Task: estimate the HSE06 result for NiSe2Cl (C2/m).
Answer: calculated monolayer band gap 0.56 eV